HSE gives Co$_2$HgRhSc$_4$ (#166) a magnetic moment of 0.3 μB/atom.

WC predicts that Au$_5$CoFePt (#25) has a magnetic moment of 0.6 μB/atom.